[PBEsol ΔSCF on r2SCAN+rVV10 geometries] HfO2 (amorphous, 6.7 surface OH per nm²), surface Hf atom (bonded to 6 O, and to Cl of the adsorbate; 1.3 Å below the adsorbate-free surface's top heavy atom) beside reacted SiH3Cl (split into SiH3 (on O) and Cl (on Hf)), surface coverage 0.84 nm⁻² (remark: its lab check passed, but had no case like this; one small patch, and a learned potential made the glass; its calibration, in a metal, may not carry over; other products may be lower; less sure for a transition metal in a compound): core-level Hf 4f7/2 binding energy (from the vacuum level of the adsorbate-free surface, calibrated to one measured line) = 20.99 eV